At the PBEsol level, tetragonal ordered CsK0.5Rb0.5S [P-4m2] shows an average volume per atom of 39.5 A^3/atom.
According to HSE06, tetragonal IrIn6 [P4/mmm] (at 4 GPa) (remark: without LO-TO splitting) has a highest optical phonon frequency at Γ of 176 cm-1.
At the SevenNet-l3i5 (machine-learned potential) level, rock-salt BaO [Fm-3m] (+1.2% biaxial strain in the (001) plane) shows an average volume per atom of 22.4 A^3/atom.
According to r²SCAN, tetragonal HfMgAl2 [P4/mmm] has a phonon contribution to the basal-plane electrical resistivity at 300 K of 7.691 micro-ohm cm, a phonon resistivity ρph parallel to c at T = 300 K of 6.833 micro-ohm cm, an electron-phonon coupling constant λ of 0.175 and a 300 K electron mean free path of 22.16 nm.
At the HSE12 level, Ti3TeSe [Cmcm] shows a DOS within ~0.4 eV of EF of 0.361 states/eV per atom.
At the MS1 level, In4NSb3 [Pmm2] shows a calculated VBM–CBM gap of 0.00 eV.
At the r²SCAN level, orthorhombic HfSn2GeO8 [Imm2] shows an E_form of -2.28 eV/atom.
At the r²SCAN level, trigonal CoAuAgIn2 [P3m1] shows a calculated density of 10.20 g/cm3, an average nearest-neighbor distance ⟨dNN⟩ of 2.707 Å, a lattice parameter a of 4.453 Å, a c lattice constant of 5.625 Å and a mean Co-site bond distance (CN = 11) of 2.816 Å.
At the r²SCAN level, tetragonal La2YCd [P4/mmm] shows a mean carrier speed at the Fermi energy of 2.685 10⁵ m/s, a directionally averaged bare plasma frequency of 3.332 eV, an ab-plane unscreened plasma frequency of 3.130 eV, an intraband plasma frequency ωp (E ∥ c) of 3.701 eV, a ⟨ρλ⟩ (orientational average) of 15.65 10⁻¹⁶ Ω m² and a basal-plane ρλ of 17.81 10⁻¹⁶ Ω m².
At the PET-MAD-S 1.6 (machine-learned potential) level, rhombohedral ordered Mg0.5Hg0.25Zn0.25S [R3m] (remark: without LO-TO splitting) shows a highest optical phonon frequency at Γ of 403 cm-1.
At the MACE-MPA-0 (machine-learned potential) level, Zr2Co [I4/mcm] shows a lowest zone-center optical phonon frequency (negative if imaginary) of 91.87 cm-1.
At the PBEsol level, orthorhombic Cd2Gd2NiPtGe4 [C222] shows an E_form of -0.54 eV/atom.
At the r2SCAN+D3(BJ)-ATM level, ilmenite-type ZnTiO3 [R-3] (+1.5% uniaxial strain along [0001]) shows a lowest zone-center optical phonon frequency (negative if imaginary) of 136.4 cm-1, an ε∞ (isotropic average) of 5.294, a directionally averaged long-wavelength refractive index of 2.301 and an extraordinary minus ordinary refractive index of -0.211.
According to r²SCAN, tetragonal WPtCu [P4/nmm] (-2% biaxial strain in the (110) plane) has a lattice parameter a of 2.759 Å, a c lattice constant of 11.02 Å, a calculated density of 17.55 g/cm3, an average nearest-neighbor distance ⟨dNN⟩ of 2.573 Å, a shortest W nearest-neighbour distance of 2.688 Å and a longest W–neighbour distance in the first coordination sphere of 2.934 Å.
According to r²SCAN, tetragonal HfGeO4 [I-4m2] (on the lattice of HfSnO4) has an average nearest-neighbor distance ⟨dNN⟩ of 2.005 Å and a mean Ge-site bond distance (CN = 6) of 2.008 Å.
According to r2SCAN+D3(BJ), CIn4Cl6O [R3m] has an average volume per atom of 30.2 A^3/atom.
At the PBEsol+D3(BJ)-ATM level, monoclinic Hf3SnSe8 [P2] shows a DOS within ~0.4 eV of EF of 0.225 states/eV per atom.
According to HSEsol, monoclinic Cs3Tl2InO6 [C2/m] has a calculated VBM–CBM gap of 2.31 eV.
According to HSE06, trigonal Zr4Ge2CN [P-3m1] has an average volume per atom of 16.0 A^3/atom.
At the sX-LDA level, trigonal LiYTe2 [P-3m1] shows a calculated VBM–CBM gap of 1.30 eV.
At the HSE06 level, Hf2AlSi2 [Immm] shows an average volume per atom of 16.7 A^3/atom.
According to r²SCAN, cubic LaAgZn2 [F-43m] has an E_form of -0.22 eV/atom.
At the LDA level, cubic LiNi4Sb [F-43m] shows an average volume per atom of 12.2 A^3/atom.
According to PET-OMAD-S (machine-learned potential), tetragonal Rh2InSn [P4/mmm] has an average volume per atom of 16.4 A^3/atom.